Calculated properties

According to LAK on r2SCAN geometries, a Ga atom (neighbours O at 1.81, 1.83 and 1.83 Å; H at 1.64 Å; nearest metal Zn at 2.68 Å; 1.64 Å from the defect) at an O vacancy holding one H (charge +1; as H on metal; the missing O was bonded to 2 Ga and 1 Zn; nearest metals Ga at 1.8 Å, Ga at 1.9 Å, Zn at 2.6 Å, Zn at 3.0 Å and Zn at 3.2 Å) in a-InGaZnO4 at a low density of 5.24 g/cm³ (remark: such values missed their lab check; a learned potential made the glass; the sign means little, as η is near 1) has a ⁷¹Ga quadrupolar coupling constant C_Q of -4.9 MHz and a ηQ of 0.89.